Calculated properties

Compound; Space group; Functional; Result
NdRhIn; P-62m; r2SCAN meta-GGA; "Bader partial charge averaged over Nd sites 1.45 e; Bader partial charge averaged over Rh sites -1.38 e; Bader partial charge averaged over In sites -0.06 e"
double perovskite tricalcium tellurate; -; r2SCAN meta-GGA; "Bader partial charge averaged over Ca sites 1.60 e; Bader partial charge averaged over Te sites 3.43 e; Bader partial charge averaged over O sites -1.37 e"
Ni2PdGe4; R-3m; r2SCAN meta-GGA; "Bader partial charge averaged over Ni sites -0.30 e; Bader partial charge averaged over Pd sites -0.38 e; Bader partial charge averaged over Ge sites 0.24 e"
Tl5PS4Br2; Amm2; r2SCAN+rVV10; "Bader partial charge averaged over Tl sites 0.62 e; Bader partial charge averaged over P sites 1.53 e; Bader partial charge averaged over S sites -0.84 e; Bader partial charge averaged over Br sites -0.65 e"
Co2PaOsO8; Cmmm; r2SCAN+U; "Bader partial charge averaged over Co sites 1.50 e; Bader partial charge averaged over Pa sites 2.98 e; Bader partial charge averaged over Os sites 2.70 e; Bader partial charge averaged over O sites -1.09 e"
PbTc2O6; R-3m; r2SCAN meta-GGA; "Bader partial charge averaged over Pb sites 1.48 e; Bader partial charge averaged over Tc sites 2.37 e; Bader partial charge averaged over O sites -1.04 e"
Pb9TiO11; P4; r2SCAN+rVV10; "Bader partial charge averaged over Pb sites 1.25 e; Bader partial charge averaged over Ti sites 2.24 e; Bader partial charge averaged over O sites -1.23 e"
LuAlCO; P63mc; r2SCAN meta-GGA; "Bader partial charge averaged over Lu sites 2.00 e; Bader partial charge averaged over Al sites 2.38 e; Bader partial charge averaged over C sites -2.80 e; Bader partial charge averaged over O sites -1.58 e"
ScHf2ZrAs4; P2/m; r2SCAN meta-GGA; "Bader partial charge averaged over Sc sites 1.62 e; Bader partial charge averaged over Hf sites 1.76 e; Bader partial charge averaged over Zr sites 1.68 e; Bader partial charge averaged over As sites -1.70 e"
Hf4AuGaN2; P-6m2; r2SCAN meta-GGA; "Bader partial charge averaged over Hf sites 1.66 e; Bader partial charge averaged over Au sites -1.51 e; Bader partial charge averaged over Ga sites -1.12 e; Bader partial charge averaged over N sites -2.01 e"
Sc5Zr3N8; R-3m; r2SCAN meta-GGA; "Bader partial charge averaged over Sc sites 1.81 e; Bader partial charge averaged over Zr sites 2.13 e; Bader partial charge averaged over N sites -1.93 e"
ScPtP; P21/m; r2SCAN meta-GGA; "Bader partial charge averaged over Sc sites 1.63 e; Bader partial charge averaged over Pt sites -0.80 e; Bader partial charge averaged over P sites -0.83 e"
BaAg2SiSe2S2; C2; r2SCAN+rVV10; "Bader partial charge averaged over Ag sites 0.36 e; Bader partial charge averaged over Ba sites 1.51 e; Bader partial charge averaged over Si sites 2.49 e; Bader partial charge averaged over Se sites -1.10 e; Bader partial charge averaged over S sites -1.25 e"
Mn2FeF6; P42/mnm; r2SCAN+U; "Bader partial charge averaged over Mn sites 1.66 e; Bader partial charge averaged over Fe sites 1.61 e; Bader partial charge averaged over F sites -0.82 e"
dithallium trioxide; R-3c; r2SCAN meta-GGA; "Bader partial charge averaged over Tl sites 1.60 e; Bader partial charge averaged over O sites -1.07 e"
Zr3Au5; P4/mmm; r2SCAN meta-GGA; "Bader partial charge averaged over Zr sites 1.73 e; Bader partial charge averaged over Au sites -1.04 e"